Calculated properties

Crystal & Symmetry & Case & Method & Remark & Surface energy per unit area [J m⁻²] \\
\hline
cobalt tungsten phosphide (CoWP) & No. 62 & (001) slab, slab thickness = 10.1 Å & DFT-PBE & - & 2.40 \\
FeCoNi intermetallic & No. 107 & (110) slab, slab thickness = 5.2 Å & SevenNet-0 (machine-learned potential) & - & 1.95 \\
strontium magnesium nitride (SrMg2N2) & No. 164 & (11-20) slab, slab thickness = 3.6 Å & DFT-PBEsol & doubtful: it includes the strain energy of another functional's geometry & 1.42 \\
trirutile Fe2TeO6 & - & (001) slab, slab thickness = 13.4 Å & PBE+U & not the ground state; doubtful: it includes the strain energy of another functional's geometry & 1.40 \\
Tl3Pb intermetallic & No. 194 & (0001) slab, slab thickness = 5.6 Å & PET-OMAD-S (machine-learned potential) & - & 0.34 \\
In4GaSb5 & Imm2 & (100) surface, 4.6 Å film & MACE-MPA-0 (machine-learned potential) & - & 0.33 \\
Al2NP & No. 160 & (11-20) slab, slab thickness = 6.9 Å & DFT (r2SCAN) & doubtful: it includes the strain energy of another functional's geometry & 0.57 \\
Ga2PAs & C2/m & (001) surface, 13.6 Å film & SCAN & doubtful: it includes the strain energy of another functional's geometry & 1.17 \\
Al3NPAs & No. 156 & (11-20) slab, slab thickness = 7.3 Å & DFT (r2SCAN) & - & 0.42 \\
B19 MoPt & - & (100) slab, slab thickness = 11.3 Å & DFT-PBEsol & doubtful: it includes the strain energy of another functional's geometry & 2.83 \\
VNbO4 & P-421m & (100) surface, 4.7 Å film & DFT-PBE & - & 0.85 \\
PdAu3 & I4/mmm & (100) surface, 6.1 Å film & EAM (force field) & - & 1.15 \\
Ga3As2Sb & No. 44 & (010) slab, slab thickness = 6.2 Å & MACE-MPA-0 (machine-learned potential) & - & 0.58 \\
ordered Hg0.5Zn0.5S & No. 156 & (11-20) slab, slab thickness = 5.9 Å & DFT-PBEsol & - & 0.30 \\
RhAuPb4 intermetallic & No. 97 & (100) slab, slab thickness = 7.1 Å & DFT-PBEsol & doubtful: it includes the strain energy of another functional's geometry & 0.50 \\
L11 NiCu & - & (10-10) slab, slab thickness = 5.7 Å & DFT-PBEsol & - & 2.34 \\